Simulation summary

Within PBE+D3, a neutral In-site vacancy (site 5 of 5) in ordered InP0.8As0.2 (space group Cm) (30-atom simulation cell, with respect to the elemental phases) (remark: doubtful: it includes the strain energy of another functional's geometry) is found to have an E_form of 3.61 eV.

ordered Mg0.5Zn0.5Al2Se4 (space group F-43m) was studied in r2SCAN (remark: doubtful: it includes the strain energy of another functional's geometry), where its mixing energy relative to ZnAl2Se4 and MgAl2Se4 in the Fd-3m structure equals 1.930 meV/atom.